According to r2SCAN, Sr2PtAu3Sn4 [P-4m2] has a reflectivity (450 nm) of 45 %, a reflectivity (550 nm) of 57 %, a reflectivity (633 nm) of 59 % and a reflectivity (650 nm) of 59 %.
According to r2SCAN, tetragonal Sn3In12Sb [P4/mmm, tetragonal] has a reflectivity (450 nm) of 85 %, a reflectivity (550 nm) of 85 %, a reflectivity (633 nm) of 84 % and a reflectivity (650 nm) of 84 %.
According to r2SCAN, hexagonal Sn2Al3AgLa3 [P-62m, hexagonal] has a reflectivity (450 nm) of 55 %, a reflectivity (550 nm) of 56 %, a reflectivity (633 nm) of 58 % and a reflectivity (650 nm) of 57 %.
According to r2SCAN, cubic Ni6Ca5Ge6 [Im-3m, cubic] has a reflectivity (450 nm) of 40 %, a reflectivity (550 nm) of 54 %, a reflectivity (633 nm) of 49 % and a reflectivity (650 nm) of 47 %.